Simulation summary

## an O vacancy with added S near the interface of amorphous Al2O3 on amorphous InGaZnO4, 2.0 Å into the amorphous Al2O3 from interface 1
r2SCAN results
remark: one site in one model; one charge is only metastable; the same calculation in HSE06 missed its lab check
ε(+2/+1) − E_VBM, a-InGaZnO₄: 1.94 eV